compound & symmetry & method & result \\
\hline
WZrC2 & P-6 & r²SCAN & cell volume per atom 12.2 Å³ per atom \\
SnBiSe3 & R-3 & HSE06+D3(BJ) & theoretical minimum direct band gap 0.329 eV; direction-averaged hole mass mh (harmonic mean) 0.166 mₑ \\